compound  symmetry  case  theory  remark  result
wurtzite GaN  -  Ge-for-N substitution, minimum-energy configuration at every charge state  DD-r²SCAN  not checked against measurements  transition level above valence band (0/-1) 2.14 eV; pressure coefficient of the transition level's height above the valence band (0/-1) 8 meV/GPa; pressure coefficient of the transition level's depth below the conduction band (0/-1) 30 meV/GPa
BaCu<sub>2</sub>As<sub>2</sub>  I4/mmm  r2SCAN-relaxed structure  HSE06  -  mean Fermi velocity 6.72 ×10⁵ m/s
[Co(NCS)(H<sub>2</sub>O)<sub>5</sub>]+ in water  -  octahedral, quartet, ligand bound by 1 N; ligand, in any protonation state: thiocyanate  B3LYP-D4/C-PCM with 12 explicit outer waters  -  mean bond length from Co to the ligand's N 2.044 Å; mean bond length from Co to water 2.157 Å; number of hydrogen bonds donated to the outer waters 10; number of hydrogen bonds accepted from the outer waters 5
cleavage of the CoH(CO)<sub>3</sub>–CO bond in gas-phase CoH(CO)<sub>4</sub>  -  -  B2GP-PLYP-D3(BJ)//ωB97X-D3(BJ)  not checked against measurements  bond dissociation energy at 0 K 2.25 eV